Calculated properties

Hf$_4$ZrTa$_5$Si$_6$ (P3) (+2.4% biaxial strain in the (0001) plane) was studied in GGA-PBEsol, where its relative change in the (0001) interplanar spacing equals -0.995 %.

PbBrI (R3m) (+1.2% biaxial strain in the (0001) plane) was studied in rev-vdW-DF2, where its relative change in the (0001) interplanar spacing equals -1.388 %.

Ge$_2$SbGaTe$_5$ (P3m1) (-0.5% biaxial strain in the (0001) plane) was studied in rev-vdW-DF2, where its relative change in the (0001) interplanar spacing equals 0.537 %.

Within GGA-PBEsol, Ni$_4$GeSi$_3$ (R3) (-1.5% biaxial strain in the (0001) plane) is found to have a relative change in the (0001) interplanar spacing of 1.687 %.

Within GGA-PBEsol, Ca5As3H (P63/mcm) (-1% biaxial strain in the (0001) plane) is found to have a relative change in the (0001) interplanar spacing of 0.653 %.

Hf2TiC3 (P-3m1) (+0.75% biaxial strain in the (0001) plane) was studied in GGA-PBE, where its relative change in the (0001) interplanar spacing equals -0.406 %.

Within rev-vdW-DF2, W$_3$MoTe$_8$ (P$\bar{6}$m2) (-3% biaxial strain in the (0001) plane) is found to have a relative change in the (0001) interplanar spacing of 1.551 %.

Ge$_3$Si$_3$N$_8$ (P$\bar{6}$) (-1.5% biaxial strain in the (0001) plane) was studied in GGA-PBEsol, where its relative change in the (0001) interplanar spacing equals 0.716 %.

VTaSe4 (P-6m2) (-1% biaxial strain in the (0001) plane) was studied in PBE+D3(BJ), where its relative change in the (0001) interplanar spacing equals 0.459 %.

Ga4Te3Se (P3m1) (+0.75% biaxial strain in the (0001) plane) was studied in PBE+D3(BJ), where its relative change in the (0001) interplanar spacing equals -0.410 %.

Within PBE+D3(BJ), InTe (P-6m2) (+1.5% biaxial strain in the (0001) plane) is found to have a relative change in the (0001) interplanar spacing of -1.332 %.

GaAl5PAs5 (P3m1) (-2.25% biaxial strain in the (0001) plane) was studied in GGA-PBE, where its relative change in the (0001) interplanar spacing equals 2.042 %.

In$_5$Sn (R32) (-2% biaxial strain in the (0001) plane) was studied in GGA-PBEsol, where its relative change in the (0001) interplanar spacing equals 4.470 %.

Y$_2$NiAlO$_6$ (R$\bar{3}$) (-1% biaxial strain in the (0001) plane) was studied in GGA-PBEsol, where its relative change in the (0001) interplanar spacing equals 0.800 %.

Within GGA-PBEsol, beta-Ge$_3$N$_4$ (P6$_3$/m) (+0.5% biaxial strain in the (0001) plane) is found to have a relative change in the (0001) interplanar spacing of -0.225 %.

Co$_2$NiSi$_6$ (P$\bar{3}$m1) (-3.6% biaxial strain in the (0001) plane) was studied in GGA-PBEsol, where its relative change in the (0001) interplanar spacing equals 3.956 %.

MgZnO$_2$ (R$\bar{3}$m) (+1% biaxial strain in the (0001) plane) was studied in GGA-PBEsol, where its relative change in the (0001) interplanar spacing equals -0.621 %.

CrBr$_3$ (R$\bar{3}$) (-1.5% biaxial strain in the (0001) plane) was studied in rev-vdW-DF2, where its relative change in the (0001) interplanar spacing equals 0.737 %.

Within GGA-PBEsol, InAlO$_3$ (R32) (+1% biaxial strain in the (0001) plane) is found to have a relative change in the (0001) interplanar spacing of -0.816 %.

SnSSe (P-3m1) (+0.5% biaxial strain in the (0001) plane) was studied in PBE+D3(BJ), where its relative change in the (0001) interplanar spacing equals -0.520 %.

Within r²SCAN, CaCuP (P6$_3$/mmc) (-0.5% biaxial strain in the (0001) plane) is found to have a relative change in the (0001) interplanar spacing of 0.375 %.

NbMoSe2Te2 (P-6m2) (+1% biaxial strain in the (0001) plane) was studied in rev-vdW-DF2, where its relative change in the (0001) interplanar spacing equals -0.470 %.

In$_4$AlP$_2$Sb$_3$ (R3m) (+1.5% biaxial strain in the (0001) plane) was studied in GGA-PBEsol, where its relative change in the (0001) interplanar spacing equals -0.896 %.

Within GGA-PBEsol, Ni3TeO6 (R3) (-1% biaxial strain in the (0001) plane) is found to have a relative change in the (0001) interplanar spacing of 1.095 %.